DFT results

When a neutral Mg vacancy (V_Mg) in Mg-La compound MgLa₇ (space group Fm-3m) (32-atom cell, Mg-rich growth conditions) is calculated with rMS-RPBEl (remark: doubtful: it includes the strain energy of another functional's geometry), the defect formation energy is 1.8 eV.
We ran DFT (PBEsol) on MgHf2Ir3 (space group P4/mmm) (remark: doubtful) and found that its density of states within about 0.2 eV of the Fermi level is 0.457 states/eV per atom.